Simulation summary

formula	theory	remark	result
MgO(100)/ZnSe(110) junction	r2SCAN+rVV10 with HSE06 band edges	-	valence band offset Ev(MgO) − Ev(ZnSe) -0.10 eV; conduction band offset Ec(MgO) − Ec(ZnSe) 4.25 eV
amorphous HfO₂–Zr₃Fe interface	DFT-r2SCAN	a learned potential made the glass	vacuum WF of the gate electrode with the dielectric removed 3.438 eV; unrelaxed work of separation 3.606 J/m^2
WSTe/WSe₂ bilayer	r2SCAN+rVV10 with HSE06 band edges	this method failed a lab check: barrier for holes	valence band offset Ev(WSe₂) − Ev(WSTe) -0.569 eV
Co₂B(101)/RuSi(110) interface	r2SCAN+rVV10 with HSE06 band edges	this method failed a lab check: a barrier's change between two metals on one substrate	φBn 0.45 eV; φBp 0.25 eV